Simulation summary

With r²SCAN+rVV10, we obtain for C₄H₈O₂ (space group P-1) a m*_DOS (electrons) of 11 m_0, a N_c at room temperature of 9.7e+20 cm^-3, an energy difference between the first and second conduction bands of 0.00 eV, an effective mass of holes of 5.0 m_0, a DOS effective mass m*_DOS (holes) of 7.0 m_0 and an effective density of states at the valence band edge at room temperature of 4.6e+20 cm^-3. Calculations on Mn₃NbRh₄ (space group P4/mmm) with r2SCAN meta-GGA yield a density of states at the Fermi level of 0.25 per eV per atom. With r2SCAN meta-GGA, we obtain for LaMg2Cu2 (space group C2/m) an interband ε_2 at 0.5 eV of 88, an interband ε_2 at 0.75 eV of 48, an interband ε_2 at 1 eV of 39, an interband ε_2 at 1.25 eV of 32, an interband ε_2 at 1.5 eV of 20 and an interband ε_2 at 2 eV of 15. With r2SCAN meta-GGA, we obtain for N₂NbOY (space group Pmc2₁) a m*_DOS (electrons) of 0.93 m_0, a N_c at room temperature of 2.2e+19 cm^-3, an energy difference between the first and second conduction bands of 0.35 eV, an effective mass of holes of 2.4 m_0, a DOS effective mass m*_DOS (holes) of 4.4 m_0 and an effective density of states at the valence band edge at room temperature of 2.3e+20 cm^-3. With r2SCAN meta-GGA, we obtain for HPSr (space group R3m) an in-plane electron effective mass m*_ab of 0.45 m_0 and an electron effective mass along c of 0.35 m_0. With HSE06 hybrid DFT, we obtain for Cs2PoBr6 (space group Fm-3m) a calculated energy band gap of 3.16 eV. With r2SCAN meta-GGA, we obtain for Cl₂MgO₂Sr₂ (space group I4/mmm) a d_NN(Mg–O) of 2.04 Å, a d_NN(Sr–O) of 2.60 Å and a d_NN(Mg–Cl) of 2.72 Å. Calculations on Pd₅Se (space group Cmmm) with r2SCAN meta-GGA yield a density of states at the Fermi level of 0.75 per eV per atom. With r²SCAN+rVV10 shifted to the HSE06 gap, we obtain for P₂PmS₇Tl₂ (space group C2/m) a n (λ = 589 nm, E at 17° to a) of 2.46, a refractive index along the b axis at 589 nm of 2.58 and a principal refractive index at 589 nm (axis inclined 36° to c) of 2.60. With r2SCAN meta-GGA, we obtain for Ba₈Ga₂Zn (space group C2/m) a resistivity–mean free path product along the worst axis of 60.8 ×10⁻¹⁶ Ω m² and a transport spin polarisation of 30 %. Calculations on Cl₆MgRbU (space group P-31c) with r²SCAN+U yield an unsigned on-site spin magnetic moment (U, w/ SOC) of 2.61 μ_B and a total m_s (with SOC) of 2.90 μB per formula unit. With r2SCAN meta-GGA, we obtain for Dy₂Ge₂In (space group P4/mbm) a number of electrons in occupied 4s states per Ge atom of 1.3, a Ge 4s-band center vs. E_F (occupied states) of -9.01 eV, a number of electrons in occupied 4p states per Ge atom of 2.9 and a Ge 4p-band center vs. E_F (occupied states) of -3.15 eV. Calculations on ScVP (space group P4/nmm) with r2SCAN meta-GGA yield a d_NN(V–P) of 2.49 Å and a d_NN(Sc–P) of 2.68 Å. Calculations on NaBaSbS3 (space group P21/c) with r²SCAN + spin-orbit coupling yield a r2SCAN+SOC band gap of 2.25 eV. Calculations on BiInNa₂O₄ (space group P2/m) with r2SCAN meta-GGA yield a number of electrons in occupied 6s states per Bi atom of 1.8, a normalized first moment of the occupied Bi 6s projected density of states about the VBM of -8.62 eV, a number of electrons in occupied 6p states per Bi atom of 1.4, a normalized first moment of the occupied Bi 6p projected density of states about the VBM of -4.23 eV, a number of electrons in occupied 5s states per In atom of 0.6 and a normalized first moment of the occupied In 5s projected density of states about the VBM of -5.53 eV. Calculations on CuTe₂Zr₆ (space group P-62m) with r2SCAN meta-GGA (remark: metallic, and in good metals electrons carry most of the heat) yield an electronic thermal conductivity from the Wiedemann–Franz law at room temperature of 13 W/mK, a B/G of 1.94, a P-wave velocity V_P of 5.18 km s⁻¹, a transverse sound velocity of 2.87 km s⁻¹, an average sound velocity of 3.19 km s⁻¹, a θ_Debye of 342 K and a minimal lattice thermal conductivity (k_min) of 0.79 W/mK. With HSE06 hybrid DFT, we obtain for O3-type CrKO₂ a largest absolute integrated magnetization in any Cr atomic sphere of 2.51 μ_B. Calculations on 193Ir Mössbauer spectroscopy of Al₃CuHfIr₂Zr₂ (space group Amm2) with r2SCAN meta-GGA yield an isomer shift (IS) at the Ir site relative to Ir metal of 1.65 mm/s. Calculations on Ag₂AsS₂ (space group Pc) with r2SCAN meta-GGA yield an enthalpy of formation of -0.16 eV atom⁻¹. With r2SCAN meta-GGA, we obtain for ZnIn2SnF6 (space group R-3) a stiffness coefficient c11 of 65.0 GPa, a stiffness coefficient c12 of 41.4 GPa, a stiffness coefficient c13 of 29.2 GPa, a stiffness coefficient c33 of 101 GPa, a stiffness coefficient c44 of 16.9 GPa and a stiffness coefficient c14 of 5.4 GPa. Calculations on 121Sb Mössbauer spectroscopy of Ba₂Pd₃PtSb₄ (space group P-4m2) with r2SCAN meta-GGA yield an average Mössbauer isomer shift (IS) referenced to InSb of 0.12 mm/s. With r2SCAN meta-GGA, we obtain for GeLa₅Zn₄ (space group P4/mmm) a N_5d(E_F) of La in states/(eV·La atom) of 1.25, a N_4f(E_F) of La in states/(eV·La atom) of 0.14, a N_3d(E_F) of Zn in states/(eV·Zn atom) of 0.017, a N_4s(E_F) of Ge in states/(eV·Ge atom) of 0.033 and a N_4p(E_F) of Ge in states/(eV·Ge atom) of 0.54. With r2SCAN meta-GGA, we obtain for AlGaMgO₄ (space group P4₁22) a bandgap pressure coefficient α_P of 46.7 meV/GPa, a calculated dE_g/d ln V of -9.57 eV, a calculated hydrostatic deformation potential of the lowest direct gap (dE/d ln V) of -9.75 eV and a bulk modulus −V(∂P/∂V) of 205 GPa. With r2SCAN meta-GGA, we obtain for GeLaTi (space group I4/mmm) a number of electrons in occupied 5d states per La atom of 2.2, a La 5d-band center vs. E_F (occupied states) of -1.65 eV, a number of electrons in occupied 4f states per La atom of 0.1, a La 4f-band center vs. E_F (occupied states) of -1.25 eV, a number of electrons in occupied 3d states per Ti atom of 2.8 and a Ti 3d-band center vs. E_F (occupied states) of -1.34 eV.